compound & case & functional & remark & summed spin population Σρ(Hf) [electrons] & summed spin population Σρ(Li) [electrons] & summed spin population Σρ(O) [electrons] \\
\hline
m-HfO$_2$ & Li at an interstitial site (Li$_\text{i}$), q = 0, S = 1/2, approximately C1 symmetry & PBEsol on HSE06 geometries & this charge is never the stable one & 0.62 & 0.01 & 0.37 \\